DFT results

| compound | space group | system | method | result |
|---|---|---|---|---|
| Sn₄CuAu₃ | P3̄m1, #164 | substitutional antimony on the tin site (site 1 of 4), 1 in every 24 substituted | HSE06 | DOS within ~0.4 eV of EF 0.312 states/eV per atom |
| ordered ZrCuGe₀.₅Si₀.₅P | P4̄m2, #115 | substitutional sodium on the zirconium site, 1 in every 8 substituted | HSE06 | DOS within ~0.4 eV of EF 0.182 states/eV per atom |
| Al₇Co₅Pt₂ | P2/m, #10 | - | GGA-PBEsol | heat of formation -0.71 eV per atom |
| NiAs-type SnPt | P6₃/mmc, #194 | substitutional hafnium on the tin site, 1 in every 16 substituted | AM05 | DOS within ~0.4 eV of EF 0.359 states/eV per atom |